Simulation summary

Task: estimate the r2SCAN result for Bi substituting for P (Bi_P) in EuAgP [P6₃/mmc] (1 out of 8).
Answer: substitution energy E_sub 1.14 eV

Task: estimate the PET-OMat-S (machine-learned potential) result for Bi substituting for Sb (Bi_Sb) (next to 3 Ca, 1 Hf and 2 Zr) in ordered CaHf₀.₅Zr₀.₅Sb₂ [P2/m] (1 out of 16).
Answer: substitution energy E_sub 0.56 eV

Task: estimate the PET-OMat-S (machine-learned potential) result for In substituting for Mn (In_Mn) (next to 4 Co and 4 Mn) in XA-type Mn₂CoGa (1 out of 16).
Answer: substitution energy E_sub 1.62 eV

Q: What does r2SCAN give for Ga substituting for Ge (Ga_Ge) (site 4 of 6) in ordered Sn₀.₂Ge₀.₆Si₀.₂ [Cm] (1 out of 18) (remark: doubtful)?
A: The substitution energy E_sub is -0.01 eV.

Task: estimate the HSE06 result for As substituting for P (As_P) in SrIn₂P₂ [R3̄m] (1 out of 14) (remark: doubtful: it includes the strain energy of another functional's geometry).
Answer: substitution energy E_sub -0.04 eV

Q: What does MACE-MPA-0 (machine-learned potential) give for Zr substituting for Ti (Zr_Ti) in TiRhCu₂ [I4/mmm] (1 out of 9)?
A: The substitution energy E_sub is -0.07 eV.

Task: estimate the PBEsol result for Rh substituting for Cr (Rh_Cr) in L12 CrPt₃ [Pm3̄m] (1 out of 8) (remark: doubtful).
Answer: substitution energy E_sub 1.16 eV

Task: estimate the r2SCAN result for Mo substituting for Cr (Mo_Cr) in CrAl₃ [I4/mmm] (1 out of 8).
Answer: substitution energy E_sub -0.38 eV